DFT results

We ran LDA on Si substituting for As (next to 2 Al and 2 In) in In4AlPAs4 (space group I-4m2) (1 in 12) (remark: doubtful: it includes the strain energy of another functional's geometry) and found that its substitution energy is 1.7 eV.
When Sb substituting for Sn in NbSnS2Se2 (space group P-3m1) (1 in 4) is calculated with r2SCAN+D3(BJ), the substitution energy is 1.3 eV.
We ran r²SCAN on a (110)-oriented surface of tetragonal AlFe₂Si (space group P4/mmm, #123) (11.8 Å film) and found that its workfunction is 4.6 eV.
We ran TPSS on a two-dimensional (2D) nanosheet of ZrSe₂Cl₂ and found that its E_vac − E_CBM is 4.4 eV.
We ran HSE06 on a neutral magnesium interstitial in trigonal Pt₂MgSrSi₂ (space group P-3m1, #164) (54-atom cell, from the pure elements) (remark: doubtful: it includes the strain energy of another functional's geometry) and found that its defect formation energy is 2.1 eV.
We ran PET-MAD-S 1.6 (machine-learned potential) on monoclinic La₈SbPTe₆ (space group C2/m, #12) and found that its mean atomic volume is 33 A^3/atom.
When nitrogen-site oxygen in anti-ReO3-type Na₃N (1 in 8) is calculated with MACE-MPA-0 (machine-learned potential), the substitution energy is -4.3 eV.
We ran r2SCAN-L on a neutral tellurium vacancy (site 6 of 6) in a sheet of Ga₂InTe₃ (36-atom cell, from the pure elements) (remark: doubtful: it includes the strain energy of another functional's geometry) and found that its defect formation energy is 1.8 eV.
We ran PBEsol on neutral iron on the nickel site in tetragonal NiCoFeMn (space group I-4m2, #119) (32-atom cell) (remark: doubtful) and found that its mean outward relaxation of the nearest neighbours around the defect is -0.012 Å and its maximum host-atom displacement Δr_max is 0.029 Å.
When monoclinic CoMg₁₃ (space group C2/m, #12) is calculated with r²SCAN, the mean density of states in a window of roughly ±0.4 eV centred on E_F is 0.382 states/eV per atom.
We ran PBEsol on a (001) film of MoPt2 (about 12 Å thick) and found that its mean density of states in a window of roughly ±0.2 eV centred on E_F is 0.852 states/eV per atom.
When a neutral fluorine vacancy (4-fold site) in tetragonal Li₂BF₅ (space group I4₁/amd, #141) (32-atom cell) is calculated with HSE06, the computed largest spacing between adjacent energy levels near the Fermi level is 7.561 eV, the computed highest occupied to lowest unoccupied eigenvalue gap is 1.459 eV, the total magnetization of the cell is 1 μ_B and the largest on-site spin moment is 0.019 μ_B.
We ran r²SCAN on SrCuAlN (space group P4/nmm) and found that its mean density of states in a window of roughly ±0.4 eV centred on E_F is 0.255 states/eV per atom.
When sulfur-site tellurium (site 1 of 3) in orpiment (As₂S₃) (1 in 24) is calculated with HSE06+D3(BJ), the computed largest spacing between adjacent energy levels near the Fermi level is 2.581 eV and the computed highest occupied to lowest unoccupied eigenvalue gap is 2.581 eV. In experiments on undoped As2S3 (monoclinic, P21/c), the band gap is 2.6 eV.
We ran HSE06 on Li2La4AgAuO4Se4 (space group I-42m) and found that its computed band gap is 2.5 eV.
When a (110)-oriented surface of tetragonal Al₃Co₂Nb (space group P4/mmm, #123) (6.0 Å film) is calculated with SevenNet-l3i5 (machine-learned potential), the surface formation energy is 1.9 J/m^2.